MS2 gives Pb5Ge2Si5 (space group Pmm2) (remark: doubtful: it includes the strain energy of another functional's geometry) a formation energy per atom of 0.4 eV/atom. PBE predicts that Sn3SiGe4 (space group P3m1) has an average volume per atom of 28 Å3/atom. PBEsol gives Cd3F2Br4 (space group I4/mmm) (ε_biax = +0.8% in the (001) plane) an E_strained − E_unstrained of 0.762 meV/atom and a mean biaxial stress (tension positive) of 0.502 GPa. PBEsol gives Sc3In2Al3N8 (space group Cm) (Cm order with 67% unlike pairs) a D_calc of 5.365 g cm⁻³, a ⟨d_NN⟩ of 2.066 Å, an a-axis length of 9.909 Å, a lattice parameter b of 4.407 Å, a c-axis length of 8.842 Å and a β angle of the conventional unit cell of 116.7 °. PBE gives Ti2Nb3N5 (space group R-3m) (ε_biax = -0.5% in the (11-20) plane) a density of states N(E) averaged over approximately E_F ± 0.2 eV of 0.450 states/eV per atom, an E_strained − E_unstrained of 0.885 meV/atom and a mean biaxial stress (tension positive) of -2.768 GPa. PBEsol gives Pd3Co2NiSi3 (space group Pm) (on the lattice of Pd3Pt2NiSi3) a ⟨d_NN⟩ of 2.362 Å and an average distance from the Co site to its first coordination shell of 2.659 Å. LDA gives zincblende MgSe (remark: without LO-TO splitting) a highest phonon wavenumber at q = 0 (without LO–TO splitting) of 279 cm^-1. LDA predicts that InScO3 (space group R3c) (under 20 GPa) (remark: doubtful) has a harmonic mean of the directional hole effective masses of 1.912 m_0. PBE+D3 gives SnSiC2 (space group P-4m2) (ε_biax = +1.5% in the (110) plane) (remark: doubtful) an average volume per atom of 13 Å3/atom. PBE gives WMoCo6 (space group P-6m2) (-0.8% biaxial strain in the (11-20) plane) a calculated band gap of 0.0 eV. vdW-DF-cx gives K2PdF4 (space group I4/mmm) (at the lattice parameters of K2NiF4) a density of states N(E) averaged over approximately E_F ± 0.2 eV of 0.255 states/eV per atom. vdW-DF gives Sc3GaO6 (space group R3) (ε_biax = -1.5% in the (11-20) plane) (remark: doubtful) a harmonic mean of the directional hole effective masses of 1.415 m_0. r²SCAN gives CdSnAs2 (space group R-3m) a D_calc of 6.928 g cm⁻³, a ⟨d_NN⟩ of 2.828 Å, an a-axis length of 3.997 Å, a c-axis length of 19.80 Å and a d_min(Sn–any atom) of 2.819 Å. When CdSnAs2 (chalcopyrite, I-42d) is measured, the density is 5.72 g/cm³. HSE03 predicts that Mg3CuZn2O6 (space group P3m1) has a net spin moment of 0.1 Bohr magnetons per atom. AM05 gives MgSc2C2 (space group P-6m2) (ε_biax = -1% in the (0001) plane) an average volume per atom of 15 Å3/atom. r²SCAN predicts that AlGaO3 (space group R3c) (+3.6% biaxial strain in the (0001) plane) has an average volume per atom of 10 Å3/atom. PBEsol gives Ga2Al5As7 (space group C2) (+3% (100) biaxial strain, out-of-plane dimension fixed) a harmonic mean of the directional hole effective masses of 0.148 m_0 and a mean biaxial stress (tension positive) of 4.367 GPa. optB88-vdW predicts that TaMoS4 (space group Pm) has an average volume per atom of 19 Å3/atom. PET-MAD-S 1.6 (machine-learned potential) predicts that ZrPdPb2 (space group P4/nmm) has an average volume per atom of 23 Å3/atom. PBE+D3(BJ) predicts that WMo2S6 (space group Cm) (ε = +1.5% along [010], all other strain components zero) has a ⟨d_NN⟩ of 2.400 Å, a shortest Mo nearest-neighbour distance of 2.395 Å and a longest Mo–neighbour distance in the first coordination sphere of 2.412 Å. PBE predicts that ZrSiC2 (space group P3m1) has a D_calc of 4.416 g cm⁻³, a ⟨d_NN⟩ of 1.978 Å, an a-axis length of 3.331 Å, a c-axis length of 16.82 Å and an average Zr-site bond length (4 nearest neighbors) of 2.157 Å. WC gives TiHfCN (space group R3m) (+0.75% shear strain between [1-100] and [0001]) a density of states N(E) averaged over approximately E_F ± 0.2 eV of 0.298 states/eV per atom, an avg. Fermi velocity v_F of 6.683 10⁵ m/s, an E_strained − E_unstrained of 0.395 meV/atom and a shear stress of 1.506 GPa. PBE gives AgCoAl (space group I4mm) (ε_biax = +3% in the (001) plane) a density of states N(E) averaged over approximately E_F ± 0.2 eV of 0.489 states/eV per atom. PBE predicts that Pb2Hf2N3F3 (space group Pmmm) (under 16 GPa) has a longest Hf–neighbour distance in the first coordination sphere of 2.233 Å and a volume strain ε_V of -10.04 %. PBE gives ZnGeSi2P4 (space group I-4) a density of states N(E) averaged over approximately E_F ± 0.2 eV of 0.231 states/eV per atom. PBE predicts that TiSi (space group Cmmm) (ε_biax = +2% in the (100) plane) has a calculated band gap of 0.0 eV. As measured, unstrained TiSi (Pnma) has a band gap of 0 eV (metallic, no gap). PET-OMAD-S (machine-learned potential) predicts that Zr2Nb3C2N3 (space group Cm) has a formation energy per atom of -1.2 eV/atom. r²SCAN predicts that Ta2CN (space group Cm) has a density of states N(E) averaged over approximately E_F ± 0.4 eV of 0.493 states/eV per atom and a configurational energy relative to the ordered Imm2 structure containing 62% unlike pairs of -1.480 meV/atom. LDA predicts that Pb5Se2Te3 (space group C2/m) (-0.5% biaxial strain in the (001) plane) has an average volume per atom of 30 Å3/atom. MACE-MPA-0 (machine-learned potential) gives Sr2ZrHfO6 (space group P4/mmm) a formation energy per atom of -3.4 eV/atom. HSEsol gives a nanosheet of TiSSe (at the lattice parameters of SnSSe) a calculated band gap of 1.1 eV. PBE gives Ti5CN4 (space group Immm) (ε_[001] = -1.6%, uniaxial) an a-axis length of 3.031 Å, a lattice parameter b of 4.271 Å, a c-axis length of 14.86 Å, a D_calc of 5.308 g cm⁻³, a ⟨d_NN⟩ of 2.115 Å and a shortest N nearest-neighbour distance of 2.113 Å.